Compound & Space group & System & Method & Remark & Energy of formation [eV/atom] \\
\hline
Mg2Cd3SeTe4 & R3m & - & HSE06 hybrid DFT & - & -0.80 \\
ScTi4Rh5 & P4/mmm & - & DFT (PBEsol) & - & -0.79 \\
Cs2RbAg3As2 & R-3m & - & r2SCAN+D3(BJ) & doubtful: it includes the strain energy of another functional's geometry & -0.39 \\
Ba3CaZn4Sn4 & C2/m & - & DFT (PBEsol) & - & -0.52 \\
CsRbTe3 & Cmc21 & - & r2SCAN meta-GGA & - & -0.90 \\
Y3Ir2NiAl3 & P-62m & - & r2SCAN meta-GGA & - & -0.86 \\
Ga5P3As2 & Imm2 & - & MACE-MPA-0 (machine-learned potential) & - & -0.40 \\
ScGa2CrO6 & R3 & - & DFT (PBEsol) & - & -2.32 \\
CuPtSb & F-43m & - & r2SCAN+SOC & doubtful: it includes the strain energy of another functional's geometry & -0.22 \\
Sc3InN4 & C2/c & - & DFT (PBEsol) & - & -1.50 \\
potassium difluorophosphate & Pnma & - & r2SCAN meta-GGA & - & -2.70 \\
Rb2CdCl2Br2 & I4/mmm & - & PET-OMAD-S (machine-learned potential) & - & -1.57 \\
HfZrSn & P4/nmm & - & DFT-LDA & doubtful: it includes the strain energy of another functional's geometry & -0.46 \\
Hf2ZrTaS8 & C2/m & two-dimensional (2D) nanosheet, 1-layer slab & r2SCAN+D3(BJ) & - & -1.62 \\
h-yttrium indium oxide & - & - & rVV10 & doubtful: it includes the strain energy of another functional's geometry & -2.78 \\
MgPd3Cu2 & P-3m1 & - & HSE06 hybrid DFT & doubtful: it includes the strain energy of another functional's geometry & -0.51 \\
RuCo2Ni & R3m & - & r2SCAN meta-GGA & doubtful & 0.14 \\
Co3Ni3GeSi5 & Pmm2 & - & r2SCAN meta-GGA & - & -0.31 \\
Sc4TiIn5 & P4/mmm & - & PET-OMat-S (machine-learned potential) & - & -0.38 \\
Pd3Ni3GeSi2 & P-62m & - & r2SCAN meta-GGA & - & -0.52 \\
AgCdGaTe3 & Cm & - & r2SCAN meta-GGA & - & -0.39 \\
Sn4PtS3Se7 & Cm & - & rev-vdW-DF2 & doubtful: it includes the strain energy of another functional's geometry & -0.34 \\
HfNbVMoO6 & R3 & - & SCAN+rVV10 & doubtful: it includes the strain energy of another functional's geometry & -2.55 \\
Ir4In3Sn3 & P2/m & - & DFT (PBEsol) & - & -0.19 \\
Zr2PS2 & R-3m & - & r2SCAN meta-GGA & doubtful: it includes the strain energy of another functional's geometry & -1.69 \\
WVO4 & Pbcn & - & r2SCAN meta-GGA & not the ground state & -2.40 \\
Mg5HfAg4 & P4/mmm & - & HSE06 hybrid DFT & doubtful: it includes the strain energy of another functional's geometry & -0.13 \\
BaAlSiF & P4/nmm & - & DFT-LDA & doubtful: it includes the strain energy of another functional's geometry & -1.77 \\
CdHg3S2Se2 & Amm2 & - & PET-MAD-S 1.6 (machine-learned potential) & - & -0.37 \\
LaAlB2O6 & R-3 & - & SevenNet-0+D3(BJ) (machine-learned potential) & - & -3.02 \\
LiScI4 & C2/m & two-dimensional (2D) nanosheet, 1-layer slab & r2SCAN+D3(BJ) & - & -1.60 \\
Ba4CuAgAu2O8 & I4/mmm & - & DFT (PBEsol) & - & -1.53 \\